Calculated properties

[PBEsol ΔSCF on r2SCAN geometries] amorphous HfO2 layer between (001)-oriented TiN electrodes with an additional 5.2 oxygen atoms per square nanometre, Hf atom (bonded to 6 O at 1.99 to 2.24 Å and 1 Cl at 2.90 Å; bonded to the added Cl; 3.0 Å into the amorphous HfO2 from the electrode's outer plane) at Cl on N's site (in the electrode's outer plane) in a stack (remark: atoms' shifts narrowly missed their lab check; one small model of the interface; the stack has a lower, rebuilt form; includes a wider rearrangement of the stack; atoms move off their sites; the shift's zero is unsure by a few tenths of an eV; the frozen core made Hf's shifts 21% too large in test molecules): Hf 4f core-level shift relative to the mean binding energy 3 to 5.5 Å from the metal in defect-free amorphous HfO2 = 0.30 eV, frozen-orbital (initial-state) contribution to the Hf 4f BE shift relative to the mean line of defect-free amorphous HfO2 at 3–5.5 Å from the metal = 0.47 eV, Hf 4f ΔBE, final-state part (ref. mean line 3–5.5 Å from the metal in defect-free a-HfO2) = -0.17 eV
[r2SCAN] GaN (P63mc) with Sn on 1.39% of the Ga sites (6.1×10²⁰ cm⁻³), periodic array of neutral dopants, at the undoped r2SCAN lattice (remark: the same calculation in HSE06 missed its lab check): SOC-induced change in the optical effective mass (undoped host, rigid-band approximation, same electron concentration) = 0.0 %
[PBE0-D3(BJ)//ωB97X-D3(BJ)] gas-phase ion-pair formation e⁻ + Si(NMe2)3(OiPr) → Si(NMe2)3⁺ + OiPr⁻ + e⁻ (remark: not checked against measurements): thermochemical onset at 0 K = 8.33 eV
[r2SCAN] InGaZnO4 (amorphous), In atom (bonded to 6 O; 2.59 Å from the defect) at interstitial H (charge +1; as a hydroxyl; nearest metals Zn at 2.2 Å, In at 2.6 Å, Ga at 2.7 Å, In at 2.8 Å and Ga at 2.9 Å) (remark: not checked against measurements; a learned potential made the glass; without the cell's charged background, about 0.2 eV higher per unit of positive charge; with the core hole its sign may differ): In 1s BE shift (initial state only) vs. mean In BE of the defect-free film = 0.33 eV, initial-state contribution to the In 1s binding energy shift, referenced to the same atom with no defect present = -0.01 eV